With r2SCAN + T-matrix and Boltzmann transport, we obtain for Zn_In in c-indium sesquioxide (indium site with C2 site symmetry, charge-neutral, 1 unpaired electron, 1e20 defects per cm³) (remark: this method missed its lab check; leaves out scattering by the defect's spin or reorientation; the change in the bonds probably reaches beyond the atoms calculated; sensitive to a small gap between the defect's levels) an average phonon-defect relaxation rate 1/τ at 0.5 THz, force-constant change only of 0.031 ns⁻¹, an average phonon-defect relaxation rate 1/τ at 1 THz, force-constant change only of 0.45 ns⁻¹, an average phonon-defect relaxation rate 1/τ at 1.5 THz, force-constant change only of 2.2 ns⁻¹, an average phonon-defect relaxation rate 1/τ at 2 THz, force-constant change only of 7.7 ns⁻¹, an average phonon-defect relaxation rate 1/τ at 3 THz, force-constant change only of 50 ns⁻¹ and an average phonon-defect relaxation rate 1/τ at 4 THz, force-constant change only of 51 ns⁻¹.
With HSE06 (partly with r2SCAN force constants) + T-matrix and Boltzmann transport, we obtain for Bi on Ga's site in β-Ga2O3 (space group C2/m) (octahedral Ga site, neutral, 1e20 defects/cm³) (remark: the same calculation in r2SCAN missed its lab check) an average phonon-defect relaxation rate 1/τ at 1.5 THz, force-constant change only of 4.5 ns⁻¹, an average phonon-defect relaxation rate 1/τ at 2 THz, force-constant change only of 64 ns⁻¹, an average phonon-defect relaxation rate 1/τ at 3 THz, force-constant change only of 64 ns⁻¹, an average phonon-defect relaxation rate 1/τ at 4 THz, force-constant change only of 91 ns⁻¹ and an average phonon-defect relaxation rate 1/τ at 6 THz, force-constant change only of 69 ns⁻¹.
With r2SCAN + T-matrix and Boltzmann transport, we obtain for Sb_Zn in zincite (zinc(II) oxide) (defect charge +2, spin moment 1 μB, 1×10²⁰ defects per cm³, phonon-electron scattering not included) (remark: this method missed its lab check on dopants that give free carriers; the defect's scattering is probably a little low; leaves out scattering by the defect's spin or reorientation; the longest shear waves are probably too slow) an average phonon-defect relaxation rate 1/τ at 0.5 THz, force-constant change only of 3.3 ns⁻¹ and an average phonon-defect relaxation rate 1/τ at 1 THz, force-constant change only of 79 ns⁻¹.
Calculations on Cr_Mg in periclase (magnesia) (neutral defect with 4 unpaired electrons, concentration 1 × 10²⁰ cm⁻³) with PBEsol (partly with r2SCAN force constants) + T-matrix and Boltzmann transport (remark: the same calculation in r2SCAN missed its lab check; leaves out scattering by the defect's spin or reorientation; sensitive to a small gap between the defect's levels) yield an average phonon-defect relaxation rate 1/τ at 2 THz, force-constant change only of 0.80 ns⁻¹, an average phonon-defect relaxation rate 1/τ at 3 THz, force-constant change only of 3.9 ns⁻¹, an average phonon-defect relaxation rate 1/τ at 4 THz, force-constant change only of 11 ns⁻¹, an average phonon-defect relaxation rate 1/τ at 6 THz, force-constant change only of 42 ns⁻¹, an average phonon-defect relaxation rate 1/τ at 8 THz, force-constant change only of 47 ns⁻¹ and an average phonon-defect relaxation rate 1/τ at 12 THz, force-constant change only of 73 ns⁻¹.
With HSE06 (partly with r2SCAN force constants) + T-matrix and Boltzmann transport, we obtain for W_Si in zinc-blende silicon carbide (neutral defect with 2 unpaired electrons, concentration 1 × 10²⁰ cm⁻³) (remark: the same calculation in r2SCAN missed its lab check; leaves out scattering by the defect's spin or reorientation; from a small supercell, whose images affect the defect strongly) an average phonon-defect relaxation rate 1/τ at 2 THz, force-constant change only of 0.11 ns⁻¹, an average phonon-defect relaxation rate 1/τ at 3 THz, force-constant change only of 0.62 ns⁻¹, an average phonon-defect relaxation rate 1/τ at 4 THz, force-constant change only of 2.5 ns⁻¹, an average phonon-defect relaxation rate 1/τ at 6 THz, force-constant change only of 99 ns⁻¹, an average phonon-defect relaxation rate 1/τ at 8 THz, force-constant change only of 120 ns⁻¹ and an average phonon-defect relaxation rate 1/τ at 12 THz, force-constant change only of 54 ns⁻¹.
Calculations on Znᵢ in boron nitride (space group F-43m) (electrically neutral, 1x10^20 defects/cc) with HSE06 (partly with r2SCAN force constants) + T-matrix and Boltzmann transport (remark: the same calculation in r2SCAN missed its lab check; from a small supercell, whose images affect the defect strongly) yield an average phonon-defect relaxation rate 1/τ at 3 THz, force-constant change only of 3.2 ns⁻¹, an average phonon-defect relaxation rate 1/τ at 4 THz, force-constant change only of 17 ns⁻¹, an average phonon-defect relaxation rate 1/τ at 6 THz, force-constant change only of 400 ns⁻¹, an average phonon-defect relaxation rate 1/τ at 8 THz, force-constant change only of 110 ns⁻¹, an average phonon-defect relaxation rate 1/τ at 12 THz, force-constant change only of 220 ns⁻¹ and an average phonon-defect relaxation rate 1/τ at 16 THz, force-constant change only of 220 ns⁻¹.
Calculations on S_O in rutile stannic oxide (electrically neutral, 1x10^20 defects/cc) with PBEsol (partly with r2SCAN force constants) + T-matrix and Boltzmann transport (remark: the same calculation in r2SCAN missed its lab check) yield an average phonon-defect relaxation rate 1/τ at 1.5 THz, force-constant change only of 0.90 ns⁻¹, an average phonon-defect relaxation rate 1/τ at 2 THz, force-constant change only of 4.0 ns⁻¹, an average phonon-defect relaxation rate 1/τ at 3 THz, force-constant change only of 58 ns⁻¹, an average phonon-defect relaxation rate 1/τ at 4 THz, force-constant change only of 53 ns⁻¹, an average phonon-defect relaxation rate 1/τ at 6 THz, force-constant change only of 71 ns⁻¹ and an average phonon-defect relaxation rate 1/τ at 8 THz, force-constant change only of 83 ns⁻¹.
With r2SCAN + T-matrix and Boltzmann transport, we obtain for Sr_Zn in indium gallium zinc oxide (space group R3m) (ordered host, 1×10²⁰ defects per cm³ in charge state 0) (remark: this method missed its lab check; the real, disordered material conducts heat much less well) an average phonon-defect relaxation rate 1/τ at 0.5 THz, force-constant change only of 0.21 ns⁻¹, an average phonon-defect relaxation rate 1/τ at 1 THz, force-constant change only of 4.6 ns⁻¹, an average phonon-defect relaxation rate 1/τ at 1.5 THz, force-constant change only of 57 ns⁻¹, an average phonon-defect relaxation rate 1/τ at 2 THz, force-constant change only of 130 ns⁻¹, an average phonon-defect relaxation rate 1/τ at 3 THz, force-constant change only of 69 ns⁻¹ and an average phonon-defect relaxation rate 1/τ at 4 THz, force-constant change only of 38 ns⁻¹.
With HSE06 (partly with r2SCAN force constants) + T-matrix and Boltzmann transport, we obtain for Te on Si's site in diamond cubic Si (space group Fd-3m) (neutral, 1e20 defects/cm³) (remark: the same calculation in r2SCAN missed its lab check; rough, as its electronic state depends on the k-points; the force constants are rough) an average phonon-defect relaxation rate 1/τ at 1 THz, force-constant change only of 0.34 ns⁻¹, an average phonon-defect relaxation rate 1/τ at 1.5 THz, force-constant change only of 2.0 ns⁻¹, an average phonon-defect relaxation rate 1/τ at 2 THz, force-constant change only of 8.5 ns⁻¹, an average phonon-defect relaxation rate 1/τ at 3 THz, force-constant change only of 200 ns⁻¹, an average phonon-defect relaxation rate 1/τ at 4 THz, force-constant change only of 130 ns⁻¹ and an average phonon-defect relaxation rate 1/τ at 6 THz, force-constant change only of 96 ns⁻¹.
With PBEsol (partly with r2SCAN force constants) + T-matrix and Boltzmann transport, we obtain for interstitial Co in wurtzite AlN (space group P63mc) (charge -1, no free-carrier scattering, 1e20 defects/cm³) (remark: the same calculation in r2SCAN missed its lab check on dopants that give free carriers; the defect's scattering is probably a little low; from a small supercell, whose images affect the defect strongly) an average phonon-defect relaxation rate 1/τ at 2 THz, force-constant change only of 0.28 ns⁻¹, an average phonon-defect relaxation rate 1/τ at 3 THz, force-constant change only of 1.6 ns⁻¹, an average phonon-defect relaxation rate 1/τ at 4 THz, force-constant change only of 5.7 ns⁻¹, an average phonon-defect relaxation rate 1/τ at 6 THz, force-constant change only of 62 ns⁻¹, an average phonon-defect relaxation rate 1/τ at 8 THz, force-constant change only of 160 ns⁻¹ and an average phonon-defect relaxation rate 1/τ at 12 THz, force-constant change only of 190 ns⁻¹.
With PBEsol (partly with r2SCAN force constants) + T-matrix and Boltzmann transport, we obtain for Niᵢ in cubic aluminium phosphide (electrically neutral, 1x10^20 defects/cc) (remark: the same calculation in r2SCAN missed its lab check) an average phonon-defect relaxation rate 1/τ at 1 THz, force-constant change only of 0.014 ns⁻¹, an average phonon-defect relaxation rate 1/τ at 1.5 THz, force-constant change only of 0.11 ns⁻¹, an average phonon-defect relaxation rate 1/τ at 2 THz, force-constant change only of 0.62 ns⁻¹, an average phonon-defect relaxation rate 1/τ at 3 THz, force-constant change only of 56 ns⁻¹, an average phonon-defect relaxation rate 1/τ at 4 THz, force-constant change only of 78 ns⁻¹ and an average phonon-defect relaxation rate 1/τ at 6 THz, force-constant change only of 55 ns⁻¹.
With r2SCAN + T-matrix and Boltzmann transport, we obtain for Nᵢ in zinc-blende indium(III) phosphide (charge-neutral paramagnetic centers with 1 unpaired electron, N_def = 1×10^20 cm^-3) (remark: this method missed its lab check; leaves out scattering by the defect's spin or reorientation; rough, as an atom is too loosely held to be harmonic) an average phonon-defect relaxation rate 1/τ at 0.5 THz, force-constant change only of 0.084 ns⁻¹, an average phonon-defect relaxation rate 1/τ at 1 THz, force-constant change only of 2.6 ns⁻¹, an average phonon-defect relaxation rate 1/τ at 1.5 THz, force-constant change only of 82 ns⁻¹, an average phonon-defect relaxation rate 1/τ at 2 THz, force-constant change only of 50 ns⁻¹ and an average phonon-defect relaxation rate 1/τ at 3 THz, force-constant change only of 52 ns⁻¹.
With HSE06 (partly with r2SCAN force constants) + T-matrix and Boltzmann transport, we obtain for Coᵢ in zinc-blende boron arsenide (1 × 10^20 defects per cm^3, each with charge +1 and 2 unpaired electrons, no phonon scattering by free carriers) (remark: the same calculation in r2SCAN missed its lab check on dopants that give free carriers; leaves out scattering by the defect's spin or reorientation; from a small supercell, whose images affect the defect strongly) an average phonon-defect relaxation rate 1/τ at 1.5 THz, force-constant change only of 0.068 ns⁻¹, an average phonon-defect relaxation rate 1/τ at 2 THz, force-constant change only of 0.23 ns⁻¹, an average phonon-defect relaxation rate 1/τ at 3 THz, force-constant change only of 1.6 ns⁻¹, an average phonon-defect relaxation rate 1/τ at 4 THz, force-constant change only of 12 ns⁻¹, an average phonon-defect relaxation rate 1/τ at 6 THz, force-constant change only of 70 ns⁻¹ and an average phonon-defect relaxation rate 1/τ at 8 THz, force-constant change only of 71 ns⁻¹.
With HSE06 (partly with r2SCAN force constants) + T-matrix and Boltzmann transport, we obtain for Co_Si in zinc-blende Ge₀.₅Si₀.₅ (ordered cell, neutral defect with 1 unpaired spin, defect density 1e20 cm⁻³) (remark: the same calculation in r2SCAN missed its lab check; leaves out scattering by the defect's spin or reorientation; rough, as its electronic state depends on the k-points; the real, disordered material conducts heat much less well) an average phonon-defect relaxation rate 1/τ at 0.5 THz, force-constant change only of 0.18 ns⁻¹, an average phonon-defect relaxation rate 1/τ at 1 THz, force-constant change only of 4.4 ns⁻¹, an average phonon-defect relaxation rate 1/τ at 1.5 THz, force-constant change only of 69 ns⁻¹, an average phonon-defect relaxation rate 1/τ at 2 THz, force-constant change only of 220 ns⁻¹, an average phonon-defect relaxation rate 1/τ at 3 THz, force-constant change only of 93 ns⁻¹ and an average phonon-defect relaxation rate 1/τ at 4 THz, force-constant change only of 79 ns⁻¹.
Calculations on Mn_In in ZB indium(III) arsenide (1 × 10^20 defects per cm^3, each with charge -1 and 5 unpaired electrons, no phonon scattering by free carriers) with r2SCAN + T-matrix and Boltzmann transport (remark: this method missed its lab check on dopants that give free carriers; the defect's scattering is probably a little low; leaves out scattering by the defect's spin or reorientation; the change in the bonds probably reaches beyond the atoms calculated; the host's gap nearly or wholly closes in this functional) yield an average phonon-defect relaxation rate 1/τ at 0.5 THz, force-constant change only of 0.043 ns⁻¹, an average phonon-defect relaxation rate 1/τ at 1 THz, force-constant change only of 1.4 ns⁻¹, an average phonon-defect relaxation rate 1/τ at 1.5 THz, force-constant change only of 14 ns⁻¹ and an average phonon-defect relaxation rate 1/τ at 2 THz, force-constant change only of 14 ns⁻¹.
With PBEsol (partly with r2SCAN force constants) + T-matrix and Boltzmann transport, we obtain for Ni_Ga in wurtzite gallium(III) nitride (space group P6₃mc) (1 × 10^20 defects per cm^3, each with charge -1 and 2 unpaired electrons, no phonon scattering by free carriers) (remark: the same calculation in r2SCAN missed its lab check on dopants that give free carriers; the defect's scattering is probably a little low; leaves out scattering by the defect's spin or reorientation; from a small supercell, whose images affect the defect strongly; sensitive to a small gap between the defect's levels) an average phonon-defect relaxation rate 1/τ at 1 THz, force-constant change only of 0.32 ns⁻¹, an average phonon-defect relaxation rate 1/τ at 1.5 THz, force-constant change only of 1.9 ns⁻¹, an average phonon-defect relaxation rate 1/τ at 2 THz, force-constant change only of 8.2 ns⁻¹, an average phonon-defect relaxation rate 1/τ at 3 THz, force-constant change only of 82 ns⁻¹, an average phonon-defect relaxation rate 1/τ at 4 THz, force-constant change only of 72 ns⁻¹ and an average phonon-defect relaxation rate 1/τ at 6 THz, force-constant change only of 44 ns⁻¹.